When a missing boron atom in h-boron nitride (space group P6<sub>3</sub>/mmc) (at the measured lattice, charge 0, spin 1/2, about C2v symmetry, nucleus: B with 3 N at 1.44 to 1.45 Å, 3.72 Å from the atom with the most spin, mean of 2 alike) is calculated with DD-PBE0 on HSE06 geometries (remark: may be spin-contaminated), the a<sub>iso</sub>(¹¹B) is 8.68 MHz, the ¹¹B anisotropic hyperfine constant b (A∥ = a + 2b) is 1.37 MHz, the e²qQ/h for ¹¹B is 3.72 MHz and the Voronoi spin population of the atom is 0.007 electrons.